[HSE] Sr3NiPtO6 (R-3c, No. 167), neutral strontium vacancy (VSr), simulation box of 44 atoms: cell spin magnetic moment = 8 Bohr magnetons, maximum atom-resolved spin moment = 2.035 Bohr magnetons
[r²SCAN] La2YSb2 (P4/mbm, No. 127): enthalpy of formation = -1.2 eV atom⁻¹
[HSE06+D3] SrO4Cl2 (Ccce), sheet, 2 layers: E_vac − E_VBM = 5.6 eV
[PET-OMat-S (machine-learned potential)] Ca2MgCu2 (P-3m1), neutral N interstitial, 30-atom cell, from the pure elements: energy of formation = -1.4 eV